Calculations on Si₈C₇Ge (Pm, monoclinic) with PET-OMat-S (machine-learned potential) yield a lowest optical phonon at the zone centre (negative if imaginary) of 118.0 cm⁻¹. Calculations on SrRuO3 (I4/mcm) (+2.4% uniaxial strain along [100], other dimensions held) with r2SCAN yield a density of states within about 0.2 eV of the Fermi level of 0.267 states/eV per atom, a spin polarisation near the Fermi level of -82.16 %, a largest spin moment on one atom of 1.444 μB, an energy relative to the unstrained cell of 5.557 meV/atom and a uniaxial stress, positive in tension of 6.353 GPa. Experiment gives unstrained SrRuO3 (perovskite, Pnma) an ordered moment of 1.4 μB (for Ru, neutron diffraction). With PBEsol, we obtain for IrPd₂Au₃ (C2/m, monoclinic) a formation energy of 0.14 eV/atom. Calculations on Cs₂Mn₂Pb₂O₇ (P3̄m1, trigonal) with PBE+U yield a formation energy of -1.65 eV/atom. With GFN1-xTB (tight binding), we obtain for GeSi3C3Sn (P3m1) (at 9 GPa) a density of states within about 0.2 eV of the Fermi level of 0.127 states/eV per atom. With r2SCAN, we obtain for TiTaSi₂ (P6̄m2, hexagonal) (uniaxial strain ε = +2.4% along [001]) a volume of 15.4 Å³/atom. With HSEsol, we obtain for Pb₂SnTiO₆ (Pmm2, orthorhombic) a calculated band gap of 3.01 eV. Calculations on KAgAlF5 (Pmmm) (+1.12% shear strain between [001] and [100]) with PBE+D3 yield an energy relative to the unstrained cell of 0.152 meV/atom and a shear stress of 0.231 GPa.